| crystal | space group | functional | remark | maximum zone-center phonon frequency (no LO-TO splitting) [1/cm] |
|---|---|---|---|---|
| cubic ScGaO₃ | Pm-3m, cubic | DFT-PBEsol | without LO-TO splitting | 665 |